Calculated properties

Q: What does r²SCAN give for N substituting for O in Lu2O3 (space group R-3c) (1 in 18)?
A: The total magnetization of the cell is 1 μB and the highest spin magnetic moment among all atomic sites is 0.705 μB.

Q: What does vdW-DF2 give for neutral antisite yttrium on the scandium sublattice in Sc4Y (space group C2/m) (Y-rich case, periodic cell with 30 atoms) (remark: doubtful: it includes the strain energy of another functional's geometry)?
A: The defect formation enthalpy ΔHf is 0.15 eV.

Q: What does r2SCAN+D3(BJ) give for Ta4Te3S5 (space group Pm)?
A: The electronic density of states near the Fermi level (within about 0.4 eV) is 0.528 states/eV per atom.

Task: estimate the MACE-MPA-0 (machine-learned potential) result for IrY4Si7 (space group P-6m2) (mid pair) (remark: doubtful: the cell, or its vacuum, may be too small for this result).
Answer: pair interaction energy (negative = attractive) 0.380 eV

Q: What does r²SCAN give for B8 aluminum phosphide?
A: The electronic density of states near the Fermi level (within about 0.4 eV) is 0.154 states/eV per atom.

Q: What does HSE06 give for a neutral O vacancy (2-fold site) in TlAlMo2O8 (space group P-3m1) (36-atom cell)?
A: The computed width of the largest electronic gap close to EF is 2.939 eV and the computed E_LUMO − E_HOMO is 2.494 eV.

Task: estimate the r²SCAN result for the (100) AgMo5 surface (space group P2/m) (thickness t = 10.7 Å).
Answer: surface energy 2.84 J/m²

Task: estimate the PET-OMAD-S (machine-learned potential) result for Pt8Ru (space group I4/mmm) (remark: without LO-TO splitting).
Answer: maximum zone-center phonon frequency (no LO-TO splitting) 183 cm^-1